4H-SiC, lithium atom occupying a silicon lattice site, 4H polytype, quasi-cubic (k) Si site, neutral, 3 unpaired electrons, 1e20 defects/cm³, averaged over directions; r2SCAN + T-matrix and Boltzmann transport (remark: this method missed its lab check; leaves out scattering by the defect's spin or reorientation; the change in the bonds probably reaches beyond the atoms calculated); lattice thermal conductivity suppression (1 − κL/κL,0) at 300 K: 56 %; thermal resistivity increment ΔW (300 K): 2.9 m K/kW
bixbyite In2O3, zinc interstitial, charge +2, no free-carrier scattering, 1e20 defects/cm³; r2SCAN + T-matrix and Boltzmann transport (remark: this method missed its lab check on dopants that give free carriers; the defect's scattering is probably a little low); lattice thermal conductivity suppression (1 − κL/κL,0) at 300 K: 34 %; thermal resistivity increment ΔW (300 K): 38 m K/kW
InAs, tin atom occupying an indium lattice site, charge +1, no free-carrier scattering, 1e20 defects/cm³; HSE06 (partly with r2SCAN force constants) + T-matrix and Boltzmann transport (remark: the same calculation in r2SCAN missed its lab check on dopants that give free carriers; the defect's scattering is probably a little low); lattice thermal conductivity suppression (1 − κL/κL,0) at 300 K: 7.4 %; thermal resistivity increment ΔW (300 K): 2.9 m K/kW
AlN, cadmium atom occupying an aluminum lattice site, charge -1, no free-carrier scattering, 1e20 defects/cm³, averaged over directions; r2SCAN + T-matrix and Boltzmann transport (remark: this method missed its lab check on dopants that give free carriers; the defect's scattering is probably a little low); lattice thermal conductivity suppression (1 − κL/κL,0) at 300 K: 62 %; thermal resistivity increment ΔW (300 K): 4.7 m K/kW
ZnO, sodium atom occupying a zinc lattice site, charge -1, no free-carrier scattering, 1e20 defects/cm³, averaged over directions; r2SCAN + T-matrix and Boltzmann transport (remark: this method missed its lab check on dopants that give free carriers; the defect's scattering is probably a little low); lattice thermal conductivity suppression (1 − κL/κL,0) at 300 K: 17 %; thermal resistivity increment ΔW (300 K): 4.4 m K/kW
ZnInGaO4 (R3m), O vacancy, ordered model, (1 Ga + 3 In)-coordinated O site, neutral, 1e20 defects/cm³, averaged over directions; PBEsol (partly with r2SCAN force constants) + T-matrix and Boltzmann transport (remark: the same calculation in r2SCAN missed its lab check; the real, disordered material conducts heat much less well; probably a little high, from the phonon mesh; a lower structure may have been missed; this charge state may not be the stable one); lattice thermal conductivity suppression (1 − κL/κL,0) at 300 K: 31 %; thermal resistivity increment ΔW (300 K): 19 m K/kW
β-Ga2O3 (C2/m), cobalt atom occupying a gallium lattice site, octahedral Ga site, neutral, 1e20 defects/cm³, averaged over directions; HSE06 (partly with r2SCAN force constants) + T-matrix and Boltzmann transport (remark: the same calculation in r2SCAN missed its lab check; probably a little high, from the phonon mesh); lattice thermal conductivity suppression (1 − κL/κL,0) at 300 K: 3.4 %; thermal resistivity increment ΔW (300 K): 2.2 m K/kW
InP, zirconium atom occupying an indium lattice site, charge +1, no free-carrier scattering, 1e20 defects/cm³; r2SCAN + T-matrix and Boltzmann transport (remark: this method missed its lab check on dopants that give free carriers; the defect's scattering is probably a little low); lattice thermal conductivity suppression (1 − κL/κL,0) at 300 K: 52 %; thermal resistivity increment ΔW (300 K): 17 m K/kW
C (Fd-3m), calcium at a substitutional site, charge -2, no free-carrier scattering, 1e20 defects/cm³; r2SCAN + T-matrix and Boltzmann transport (remark: this method missed its lab check on dopants that give free carriers); lattice thermal conductivity suppression (1 − κL/κL,0) at 300 K: 80 %; thermal resistivity increment ΔW (300 K): 1.7 m K/kW
GaP, tungsten atom occupying a gallium lattice site, charge -1, no free-carrier scattering, 1e20 defects/cm³; HSE06 (partly with r2SCAN force constants) + T-matrix and Boltzmann transport (remark: the same calculation in r2SCAN missed its lab check on dopants that give free carriers; the defect's scattering is probably a little low; from a small supercell, whose images affect the defect strongly); lattice thermal conductivity suppression (1 − κL/κL,0) at 300 K: 62 %; thermal resistivity increment ΔW (300 K): 15 m K/kW
Ge, silicon at a substitutional site, neutral, 1e20 defects/cm³; r2SCAN + T-matrix and Boltzmann transport (remark: this method missed its lab check); lattice thermal conductivity suppression (1 − κL/κL,0) at 300 K: 12 %; thermal resistivity increment ΔW (300 K): 2.2 m K/kW
MgO (Fm-3m), Ni on Mg's site, charge +2, no free-carrier scattering, 1e20 defects/cm³; PBEsol (partly with r2SCAN force constants) + T-matrix and Boltzmann transport (remark: the same calculation in r2SCAN missed its lab check on dopants that give free carriers; the defect's scattering is probably a little low); lattice thermal conductivity suppression (1 − κL/κL,0) at 300 K: 19 %; thermal resistivity increment ΔW (300 K): 4.4 m K/kW
cubic BN, nickel interstitial, charge +2, 2 unpaired electrons, no free-carrier scattering, 1e20 defects/cm³; PBEsol (partly with r2SCAN force constants) + T-matrix and Boltzmann transport (remark: the same calculation in r2SCAN missed its lab check on dopants that give free carriers; the defect's scattering is probably a little low; leaves out scattering by the defect's spin or reorientation; rough, as a distortion around the defect is nearly unstable); lattice thermal conductivity suppression (1 − κL/κL,0) at 300 K: 71 %; thermal resistivity increment ΔW (300 K): 2.8 m K/kW
GaAs, chlorine atom occupying an arsenic lattice site, neutral, Cl relaxed off the site, 1e20 defects/cm³; PBEsol (partly with r2SCAN force constants) + T-matrix and Boltzmann transport (remark: the same calculation in r2SCAN missed its lab check; rough, as an atom is too loosely held to be harmonic); lattice thermal conductivity suppression (1 − κL/κL,0) at 300 K: 67 %; thermal resistivity increment ΔW (300 K): 56 m K/kW
monoclinic HfO2 (P21/c), hydrogen interstitial, charge +1, no free-carrier scattering, 1e20 defects/cm³, averaged over directions; PBEsol (partly with r2SCAN force constants) + T-matrix and Boltzmann transport (remark: the same calculation in r2SCAN missed its lab check on dopants that give free carriers; the defect's scattering is probably a little low; the host's anharmonic force constants fit less well than usual); lattice thermal conductivity suppression (1 − κL/κL,0) at 300 K: 4.7 %; thermal resistivity increment ΔW (300 K): 3.7 m K/kW
Si, magnesium interstitial, charge +2, no free-carrier scattering, 1e20 defects/cm³; HSE06 (partly with r2SCAN force constants) + T-matrix and Boltzmann transport (remark: the same calculation in r2SCAN missed its lab check on dopants that give free carriers); lattice thermal conductivity suppression (1 − κL/κL,0) at 300 K: 30 %; thermal resistivity increment ΔW (300 K): 2.4 m K/kW